formula; symmetry; system; method; remark; result
RbZnAlBr6 (rubidium zinc aluminum bromide); P312; -; r²SCAN; -; E_form -1.44 eV/atom
NaGeN; P63mc; -; GGA-PBEsol; -; calculated E_g 1.68 eV
ZrAgGa2; P4/mmm; -; MACE-MPA-0 (machine-learned potential); -; lowest q = 0 optical phonon frequency ν_opt (minus sign if imaginary) 91.68 cm-1
CaIrNiSi2 (calcium iridium nickel silicide); I-4m2; -; HSE; -; mean atomic volume 15.7 A^3/atom
AgSnSb; F-43m; +2.25% uniaxial strain along [001]; PET-OMat-S+D3(BJ) (machine-learned potential); -; lowest q = 0 optical phonon frequency ν_opt (minus sign if imaginary) 62.65 cm-1
Ti2Nb2CN3; Imm2; -; GGA-PBEsol; -; "lowest q = 0 optical phonon frequency ν_opt (minus sign if imaginary) 185.5 cm-1; electron-phonon mass enhancement parameter λ 0.935; mean free path l_e of conduction electrons at room temperature 3.135 nm"
C54 TiSi2; Fddd; +1.2% [100] uniaxial strain; HSE; -; lowest q = 0 optical phonon frequency ν_opt (minus sign if imaginary) 187.6 cm-1
AlGa2NAs2; Imm2; +2.25% [100] uniaxial strain; M08-SO; -; calculated E_g 2.66 eV
intermetallic Sc2Ru3Sn; Cmmm; -; OFR2; -; density of states within about 0.2 eV of the Fermi energy 0.693 states/eV per atom
intermetallic Mg2WPt3; P4/mmm; -; GGA-PBEsol; -; bulk modulus B_0 177 GPa
Ti3MoC2N2; P4mm; -; PET-OMAD-S (machine-learned potential); -; "G_VRH 155.2 GPa; E_Hill 390.0 GPa; single-crystal elastic constant C11 482.9 GPa; single-crystal elastic constant C12 220.9 GPa; single-crystal elastic constant C13 115.6 GPa; single-crystal elastic constant C33 538.3 GPa"
intermetallic Ti2V; P-3m1; -; GGA-PBEsol; -; "orientation-averaged ρλ product 5.869 10⁻¹⁶ Ω m²; ρλ figure of merit for basal-plane transport 6.207 10⁻¹⁶ Ω m²; out-of-plane (c-axis) ρλ product 5.291 10⁻¹⁶ Ω m²; Poisson's ratio from the Hill-averaged bulk and shear moduli 0.395; isotropic aggregate V_P 5.730 km/s; polycrystalline shear wave velocity 2.384 km/s"
MgZn2Se2Te; P3m1; -; HSE; -; calculated E_g 1.43 eV
ZrTi2S2Se4; C2; -; HISS; -; calculated minimum direct band gap 1.542 eV
Ti3PtN; Pmmm; -; optB86b-vdW; -; density of states within about 0.2 eV of the Fermi energy 0.893 states/eV per atom
SrSnSSe; Pmm2; -; PET-MAD-S 1.6 (machine-learned potential); without LO-TO splitting; highest Γ-point phonon frequency 208 cm-1
Cs2MoOCl5; I4mm; -; HSE; without LO-TO splitting; highest Γ-point phonon frequency 1015 cm-1
ordered In0.75Al0.25As; R3m; [11-20] axis strained by +2.4%, remaining dimensions unchanged; r²SCAN+D4; -; calculated E_g 0.40 eV
K4ZnSb2 (potassium zinc antimonide); R-3m; -1% equibiaxial strain in (10-10); PET-OMAD-S+D3(BJ) (machine-learned potential); -; mean atomic volume 38.0 A^3/atom
intermetallic Mo2RuNi; I4/mmm; -; MACE-MPA-0 (machine-learned potential); -; lowest q = 0 optical phonon frequency ν_opt (minus sign if imaginary) 126.4 cm-1
BeCN2; I-4m2; -; PET-OMat-S (machine-learned potential); -; bulk modulus B_0 118 GPa
intermetallic HfNbRuZn; I4/mmm; -; r²SCAN+SOC; -; density of states within about 0.2 eV of the Fermi energy 0.688 states/eV per atom
NaK2F3 (sodium potassium fluoride); I4/mmm; -; r²SCAN; doubtful; hole conductivity effective mass (directional harmonic mean) 4.052 m_e
intermetallic Ti2CuPdGa2; P-6m2; -; r²SCAN; -; out-of-plane (c-axis) ρλ product 4.458 10⁻¹⁶ Ω m²